DFT results

r2SCAN+rVV10 run on HfPd2Se6 (C2/m) finished: volume per atom = 23 Å3/atom
r2SCAN meta-GGA run on Au2BiSn (P3m1) finished: volume per atom = 24 Å3/atom
MACE-MPA-0 (machine-learned potential) run on Co3Ni2Rh (P3m1) finished: volume per atom = 12 Å3/atom
r2SCAN meta-GGA run on SrMnGa3 (Pm-3m) finished: volume per atom = 21 Å3/atom